DFT results

r2SCAN meta-GGA predicts that K2Ac2IrO7 (R-3c) has an Ir-site μ_spin magnitude (incl. SOC) of 1.09 μB.